Simulation summary

[r2SCAN+rVV10] (ZrO2)0.964(Y2O3)0.036 glass (remark: a learned potential made the glass): density = 5.55 g/cm³
[r2SCAN+rVV10] amorphous Si26Ge24Te26Se24 (remark: a learned potential made the glass): density = 4.28 g/cm³
[r2SCAN+rVV10] Si5Te77Se18 glass (remark: a learned potential made the glass): density = 5.394 g/cm³, Young's modulus = 18.048 GPa, mean coordination = 2.293, mean bond length = 2.716 Å, formation energy = 0.056 eV/atom
[r2SCAN+rVV10] 24.7Ga2O3·38.7ZnO·28SnO2·8.7Al2O3 glass (remark: a learned potential made the glass): density = 5.35 g/cm³